Computed values

## CdZnS2 in P-4m2
DFT (PBEsol) results
compression modulus: 70 GPa